| compound | system | functional | remark | log10 k_∞ at 100 °C (upper limit, k_∞ in cm³ molecule⁻¹ s⁻¹) | log10 k_∞ at 200 °C (upper limit, k_∞ in cm³ molecule⁻¹ s⁻¹) | log10 k_∞ at 300 °C (upper limit, k_∞ in cm³ molecule⁻¹ s⁻¹) | log10 k_∞ at 400 °C (upper limit, k_∞ in cm³ molecule⁻¹ s⁻¹) |
|---|---|---|---|---|---|---|---|
| protonolysis reaction ZrF4 + (CH3)3CNH2 → Zr((CH3)3CNH)F3 + HF in the gas phase | - | collision-limit rate theory on ωB97M-V//ωB97X-D3(BJ) | this method missed its lab check on rates; no saddle was found, and the real rate may be far lower | -23.8 | -21.0 | -19.1 | -17.8 |
| the gas-phase protolysis SnCl2 + H2O2 → Sn(OOH)Cl + HCl | - | collision-limit rate theory on CCSD(T)//ωB97X-D3(BJ) | the same calculation in ωB97M-V missed its lab check on rates; no saddle was found, and the real rate may be far lower; a second search found a slower path, over a saddle | -16.2 | -14.8 | -14.0 | -13.3 |
| gas-phase protolysis Mo((CH3)3CN)2(N(CH3)2)2 + HCOOH → Mo((CH3)3CN)2(N(CH3)2)(HCOO) + HN(CH3)2 | - | collision theory for hard spheres 5 Å across | not checked against measurements; no saddle was found, and the real rate may be far lower; a second search found a slower path, over a saddle | -9.5 | -9.4 | -9.4 | -9.3 |
| protonolysis reaction YCl3 + HN(CH3)2 → Y(N(CH3)2)Cl2 + HCl in the gas phase | - | collision-limit rate theory on PW6B95-D3(BJ)//ωB97X-D3(BJ) | the same calculation in ωB97M-V missed its lab check on rates; no saddle was found, and the real rate may be far lower; the pair may be trapped as a complex | -25.1 | -22.0 | -19.9 | -18.4 |
| gas-phase reaction ZrHF3 + H2 → ZrH2F2 + HF | - | collision-limit rate theory on ωB97M-V//ωB97X-D3(BJ) | this method missed its lab check on rates; no saddle was found, and the real rate may be far lower | -38.8 | -32.2 | -28.0 | -25.0 |
| protonolysis reaction IrCl(CO)3 + HN(CH3)2 → Ir(N(CH3)2)(CO)3 + HCl in the gas phase | - | collision-limit rate theory on r²SCAN-D4//ωB97X-D3(BJ) | the same calculation in ωB97M-V missed its lab check on rates; no saddle was found, and the real rate may be far lower | -21.6 | -19.3 | -17.8 | -16.7 |
| protonolysis reaction IrCl(CO)3 + CH3CH(CH3)OH → Ir(CH3CH(CH3)O)(CO)3 + HCl in the gas phase | - | collision-limit rate theory on ωB97M-V//ωB97X-D3(BJ) | this method missed its lab check on rates; no saddle was found, and the real rate may be far lower | -23.3 | -20.7 | -19.0 | -17.8 |
| gas-phase protolysis Rh(acac)(cod) + (CH3)3CNH2 → Rh((CH3)3CNH)(cod) + Hacac | Hacac: acetylacetone (enol), acac: acetylacetonate, cod: 1,5-cyclooctadiene | collision-limit rate theory on r²SCAN-D4//ωB97X-D3(BJ) | the same calculation in ωB97M-V missed its lab check on rates; no saddle was found, and the real rate may be far lower | -29.5 | -25.1 | -22.2 | -20.2 |
| gas-phase insertion reaction of GeH2 with HfF4 giving Hf(GeH2F)F3 | - | collision-limit rate theory on PBE0-D3(BJ)//ωB97X-D3(BJ) | the same calculation in ωB97M-V missed its lab check on rates; no saddle was found, and the real rate may be far lower; may be far slower at low pressure; the bond is only partly broken in the product | -9.5 | -9.5 | -9.4 | -9.4 |
| the gas-phase ligand exchange GaH(C2H5)2 + AlH3 → GaH2(C2H5) + AlH2(C2H5) | - | collision-limit rate theory on ωB97M-V//ωB97X-D3(BJ) | not checked against measurements; no saddle was found, and the real rate may be far lower | -9.4 | -9.3 | -9.3 | -9.2 |
| exchange reaction ScHCl2(g) + SiH4(g) → ScH2Cl(g) + SiH3Cl(g) | - | collision-limit rate theory on PW6B95-D3(BJ)//ωB97X-D3(BJ) | not checked against measurements; no saddle was found, and the real rate may be far lower | -28.9 | -24.5 | -21.7 | -19.7 |
| the gas-phase protolysis HfF4 + (CH3)3CNH2 → Hf((CH3)3CNH)F3 + HF | - | collision-limit rate theory on PBE0-D3(BJ)//ωB97X-D3(BJ) | the same calculation in ωB97M-V missed its lab check on rates; no saddle was found, and the real rate may be far lower | -23.2 | -20.5 | -18.7 | -17.5 |
| the gas-phase protolysis NiClF + HF → NiF2 + HCl | - | collision-limit rate theory on CCSD(T)//ωB97X-D3(BJ) | the same calculation in ωB97M-V missed its lab check on rates; no saddle was found, and the real rate may be far lower | -16.0 | -14.6 | -13.6 | -13.0 |
| gas-phase reaction Sc(OH)Br2 + H2O → Sc(OH)2Br + HBr | - | collision-limit rate theory on r²SCAN-D4//ωB97X-D3(BJ) | the same calculation in ωB97M-V missed its lab check on rates; no saddle was found, and the real rate may be far lower; the pair may be trapped as a complex | -14.6 | -13.4 | -12.6 | -12.0 |
| Pt(CH3)2(CO) + SiH2Cl2 → PtH(SiHCl2)(CH3)2(CO) (gas phase, oxidative addition) | - | collision-limit rate theory on CCSD(T)//ωB97X-D3(BJ) | the same calculation in ωB97M-V missed its lab check on rates; no saddle was found, and the real rate may be far lower; may be far slower at low pressure; the bond is only partly broken in the product | -9.6 | -9.5 | -9.5 | -9.5 |
| exchange reaction WH3Br2(g) + BH3(g) → WH4Br(g) + BH2Br(g) | - | collision-limit rate theory on PW6B95-D3(BJ)//ωB97X-D3(BJ) | not checked against measurements; no saddle was found, and the real rate may be far lower; one step's saddle wasn't found in DFT; the pair may be trapped as a complex; strong spin-orbit coupling is left out | -18.5 | -16.3 | -14.9 | -13.8 |
| abstraction reaction Si(OCH3)4 + Br → Si(OCH2)(OCH3)3 + HBr in the gas phase | - | collision-limit rate theory on PBE0-D3(BJ)//ωB97X-D3(BJ) | no saddle was found, and the real rate may be far lower | -12.0 | -10.9 | -10.3 | -9.8 |
| exchange reaction ScHCl2(g) + BH3(g) → ScH2Cl(g) + BH2Cl(g) | - | collision-limit rate theory on PBE0-D3(BJ)//ωB97X-D3(BJ) | not checked against measurements; no saddle was found, and the real rate may be far lower; the pair may be trapped as a complex | -26.4 | -22.6 | -20.1 | -18.4 |
| the gas-phase ligand exchange TiHBr3 + AlH3 → TiH2Br2 + AlH2Br | - | collision-limit rate theory on CCSD(T)//ωB97X-D3(BJ) | not checked against measurements; no saddle was found, and the real rate may be far lower; the pair may be trapped as a complex | -14.5 | -13.1 | -12.1 | -11.5 |
| exchange reaction Sc(CH3)Br2(g) + Al(CH3)3(g) → Sc(CH3)2Br(g) + Al(CH3)2Br(g) | - | collision-limit rate theory on r²SCAN-D4//ωB97X-D3(BJ) | not checked against measurements; no saddle was found, and the real rate may be far lower; the pair may be trapped as a complex | -17.0 | -15.2 | -14.0 | -13.1 |